Simulation summary

Formula	Symmetry	Case	Theory	Remark	ΔE<sub>sub</sub> [eV]
PtCu<sub>3</sub>	Pm-3m, No. 221	Cd<sub>Pt</sub>, substituted fraction x = 1/8	DFT (PBEsol)	-	0.44
CdC4N2H4Cl2	C2/m	Br substituting for Cl, 1 in 4	DFT-LDA	-	0.27
Sr<sub>2</sub>Ag<sub>4</sub>GaSn<sub>3</sub>	C222, No. 21	Ba<sub>Sr</sub>, substituted fraction x = 1/6	r2SCAN+SOC	doubtful: it includes the strain energy of another functional's geometry	-0.16
VRuGa	I4mm	W substituting for V, 1 in 9	SCAN+rVV10	doubtful: it includes the strain energy of another functional's geometry	1.13
Sc<sub>3</sub>S<sub>4</sub>	P-1, No. 2	P<sub>S</sub> (4-fold site), substituted fraction x = 1/16	DFT (PBEsol)	-	1.80
Sn2OF5	C2/m	Se substituting for O, 1 in 4	r2SCAN meta-GGA	-	3.71
lanthanum stannate	Fd-3m, No. 227	Lu<sub>La</sub>, substituted fraction x = 1/8	r2SCAN+SOC	-	0.20
Ga<sub>4</sub>Al<sub>3</sub>Sb<sub>7</sub>	R3, No. 146	Cd<sub>Ga</sub> (site 2 of 2), substituted fraction x = 1/8	rev-vdW-DF2	doubtful: it includes the strain energy of another functional's geometry	0.72
MgZrNi<sub>2</sub>Bi<sub>2</sub>	Fdd2, No. 43	Ta<sub>Zr</sub>, substituted fraction x = 1/4	HSE06 hybrid DFT	doubtful: it includes the strain energy of another functional's geometry	2.33
Mg3TiRh4	P4/mmm	Pd substituting for Rh, 1 in 16	r2SCAN meta-GGA	-	-0.27
Cu3PSe4	Pmn21	Sn substituting for P, 1 in 4	PET-OMat-S (machine-learned potential)	-	-0.88
gamma-titanium aluminide	-	Fe<sub>Al</sub>, substituted fraction x = 1/16	optPBE-vdW	-	0.61